crystal	symmetry	method	remark	result
BiSnTe	#164	r2SCAN+rVV10	only rough, in a semimetal	ratio of the second-greatest to the greatest of the three principal plasma energies 0.90
PtZn$_3$	#221	r²SCAN	-	ratio of the second-greatest to the greatest of the three principal plasma energies 1; share of sunlight that a flat surface absorbs 22 %; transmittance of daylight through a film 10 nm thick 30 %; plasmonic quality −ε1/ε2 at 633 nm 0.87; reflectance at 633 nm 67 %; contrast of the reflectance between polarisations at 633 nm 0 points
Mo$_3$Si$_4$	#139	r²SCAN	-	ratio of the second-greatest to the greatest of the three principal plasma energies 1; share of sunlight that a flat surface absorbs 49 %; transmittance of daylight through a film 200 nm thick 0.00 %; plasmonic quality −ε1/ε2 at 555 nm 0.00; reflectance at 555 nm 47 %; contrast of the reflectance between polarisations at 555 nm 2 points
layered perovskite Sr$_2$MoO$_4$	-	r²SCAN	-	ratio of the second-greatest to the greatest of the three principal plasma energies 0.13; share of sunlight that a flat surface absorbs 66 %; transmittance of daylight through a film 10 nm thick 80 %; plasmonic quality −ε1/ε2 at 633 nm 0.00; reflectance at 633 nm 26 %; mean ε2 of the transitions between bands from 800 to 2500 nm 2.1
LaNi$_2$Si$_2$	#139	r²SCAN	-	ratio of the second-greatest to the greatest of the three principal plasma energies 0.83; share of sunlight that a flat surface absorbs 46 %; transmittance of daylight through a film 10 nm thick 37 %; plasmonic quality −ε1/ε2 at 633 nm 0.00; reflectance at 633 nm 40 %; contrast of the reflectance between polarisations at 633 nm 14 points
NdScTe$_6$	#59	r2SCAN+rVV10	-	ratio of the second-greatest to the greatest of the three principal plasma energies 1; share of sunlight that a flat surface absorbs 43 %; transmittance of daylight through a film 10 nm thick 51 %; plasmonic quality −ε1/ε2 at 1064 nm 2.40; reflectance at 1064 nm 70 %; contrast of the reflectance between polarisations at 1064 nm 64 points
MnTe5	Cmmm	r2SCAN+rVV10	-	ratio of the second-greatest to the greatest of the three principal plasma energies 0.29; share of sunlight that a flat surface absorbs 30 %; transmittance of daylight through a film 10 nm thick 28 %; plasmonic quality −ε1/ε2 at 633 nm 0.97; reflectance at 633 nm 74 %; contrast of the reflectance between polarisations at 633 nm 13 points
Mg$_4$Ga$_2$SiB$_2$	#187	r²SCAN	-	ratio of the second-greatest to the greatest of the three principal plasma energies 1; share of sunlight that a flat surface absorbs 23 %; transmittance of daylight through a film 10 nm thick 22 %; plasmonic quality −ε1/ε2 at 633 nm 0.85; reflectance at 633 nm 70 %; contrast of the reflectance between polarisations at 633 nm 39 points
Ca$_3$LaTa$_4$C$_2$N$_6$	#166	r²SCAN	-	ratio of the second-greatest to the greatest of the three principal plasma energies 1; share of sunlight that a flat surface absorbs 56 %; transmittance of daylight through a film 10 nm thick 41 %; plasmonic quality −ε1/ε2 at 633 nm 0.00; reflectance at 633 nm 40 %; contrast of the reflectance between polarisations at 633 nm 4 points
MnB$_4$	#58	r²SCAN	-	ratio of the second-greatest to the greatest of the three principal plasma energies 0.91; share of sunlight that a flat surface absorbs 57 %; transmittance of daylight through a film 10 nm thick 27 %; plasmonic quality −ε1/ε2 at 350 nm 0.00; reflectance at 350 nm 44 %; contrast of the reflectance between polarisations at 350 nm 14 points
Zr3C2Cl2	P63/mmc	r²SCAN	only rough, in a semimetal	ratio of the second-greatest to the greatest of the three principal plasma energies 1
Li5Ge3	P63/mcm	r²SCAN	-	ratio of the second-greatest to the greatest of the three principal plasma energies 0.59; share of sunlight that a flat surface absorbs 37 %; transmittance of daylight through a film 10 nm thick 25 %; plasmonic quality −ε1/ε2 at 532 nm 0.60; reflectance at 532 nm 61 %; contrast of the reflectance between polarisations at 532 nm 26 points
TiW$_6$Re$_3$	#123	r²SCAN	-	ratio of the second-greatest to the greatest of the three principal plasma energies 1; share of sunlight that a flat surface absorbs 36 %; transmittance of daylight through a film 10 nm thick 22 %; plasmonic quality −ε1/ε2 at 633 nm 0.00; reflectance at 633 nm 52 %; contrast of the reflectance between polarisations at 633 nm 4 points
Ni2Ga3Ge	Pnma	r²SCAN	-	ratio of the second-greatest to the greatest of the three principal plasma energies 0.94; share of sunlight that a flat surface absorbs 30 %; transmittance of daylight through a film 10 nm thick 33 %; plasmonic quality −ε1/ε2 at 800 nm 1.91; reflectance at 800 nm 81 %; contrast of the reflectance between polarisations at 800 nm 0 points
Sc$_3$Si$_5$	#43	r²SCAN	-	ratio of the second-greatest to the greatest of the three principal plasma energies 0.84; share of sunlight that a flat surface absorbs 43 %; transmittance of daylight through a film 10 nm thick 19 %; plasmonic quality −ε1/ε2 at 633 nm 0.00; reflectance at 633 nm 54 %; contrast of the reflectance between polarisations at 633 nm 1 points
IrTe$_2$	#12	r²SCAN	-	ratio of the second-greatest to the greatest of the three principal plasma energies 0.95; share of sunlight that a flat surface absorbs 52 %; plasmonic quality −ε1/ε2 at 1550 nm 0.00; reflectance at 1550 nm 49 %; contrast of the reflectance between polarisations at 1550 nm 22 points
K$_2$ZnSb	#160	r²SCAN	-	ratio of the second-greatest to the greatest of the three principal plasma energies 1; share of sunlight that a flat surface absorbs 70 %; transmittance of daylight through a film 200 nm thick 1 %; plasmonic quality −ε1/ε2 at 555 nm 0.00; reflectance at 555 nm 35 %; contrast of the reflectance between polarisations at 555 nm 14 points
Y$_3$SnSe$_2$	#15	r²SCAN	-	ratio of the second-greatest to the greatest of the three principal plasma energies 0.99; share of sunlight that a flat surface absorbs 60 %; transmittance of daylight through a film 200 nm thick 0.00 %; plasmonic quality −ε1/ε2 at 555 nm 0.00; reflectance at 555 nm 35 %; contrast of the reflectance between polarisations at 555 nm 1 points
Pb4Bi2Te	R-3m	r²SCAN	only rough, in a semimetal	ratio of the second-greatest to the greatest of the three principal plasma energies 1
B2 ScCu	-	r2SCAN+rVV10	-	ratio of the second-greatest to the greatest of the three principal plasma energies 1; share of sunlight that a flat surface absorbs 39 %; transmittance of daylight through a film 10 nm thick 54 %
Mg7Si2B10	Pmn21	r²SCAN	-	ratio of the second-greatest to the greatest of the three principal plasma energies 0.68; share of sunlight that a flat surface absorbs 38 %; transmittance of daylight through a film 10 nm thick 36 %; plasmonic quality −ε1/ε2 at 633 nm 0.43; reflectance at 633 nm 56 %; contrast of the reflectance between polarisations at 633 nm 17 points
CoGaAl	#62	r²SCAN	-	ratio of the second-greatest to the greatest of the three principal plasma energies 0.66; share of sunlight that a flat surface absorbs 50 %; transmittance of daylight through a film 10 nm thick 40 %; plasmonic quality −ε1/ε2 at 633 nm 0.00; reflectance at 633 nm 49 %; contrast of the reflectance between polarisations at 633 nm 11 points
Na$_4$PdAu$_3$	#229	r²SCAN	-	ratio of the second-greatest to the greatest of the three principal plasma energies 1; share of sunlight that a flat surface absorbs 38 %; redness a* less yellowness b* -9.0
K4AuO	Cmcm	r²SCAN	-	ratio of the second-greatest to the greatest of the three principal plasma energies 0.74; share of sunlight that a flat surface absorbs 78 %; plasmonic quality −ε1/ε2 at 1550 nm 0.44; reflectance at 1550 nm 54 %; contrast of the reflectance between polarisations at 1550 nm 27 points